First-principles data

Within HISS, P on Si's site with added H near the interface of SiO2 on Si0.75Ge0.25(001) strained to Si (at a depth of 3.5 Å in the Si₀.₇₅Ge₀.₂₅ from interface 1) (remark: one site in one model; shallow levels aren't counted; the passivant doesn't stay bonded at the defect) is found to have a most stable defect charge state with the Fermi energy at the valence-band maximum of Si₀.₇₅Ge₀.₂₅ of 2 e and a thermodynamically stable charge state at EF = E_CBM in Si₀.₇₅Ge₀.₂₅ of 0.00 e.